orthorhombic SrLaIn4 (Imm2) by r2SCAN meta-GGA → bulk modulus K 48 GPa